At the DFT-r2SCAN level, silicon carbide (P21, No. 4) shows a density of 3.19 g/cm³, an energy above competing phases of 39 meV/atom and a cohesive energy of 6.40 eV/atom. In the lab, SiC (phase not stated) shows a cohesive energy of 283 kcal/mol (heat of vaporization). In the lab, SiC (α (hexagonal), P63mc) shows a density of 3.21 g/cm³.
According to DFT-r2SCAN, Al23B48Lu (P6/mmm, No. 191) has a density of 3.53 g/cm³, an energy above competing phases of 33 meV/atom, a cohesive energy of 5.40 eV/atom and a states at Fermi level of 0.11 per eV per atom.
According to DFT-r2SCAN, Ag4Al3CrMg8Te16 (P-4m2, No. 115) has a density of 4.50 g/cm³, an energy above competing phases of 44 meV/atom, a cohesive energy of 3.06 eV/atom and a states at Fermi level of 0.08 per eV per atom.
According to DFT-r2SCAN, Fe2La3Sb6 (Cmme, No. 67) has a density of 6.93 g/cm³, an energy above competing phases of 50 meV/atom, a cohesive energy of 4.11 eV/atom and a states at Fermi level of 0.31 per eV per atom.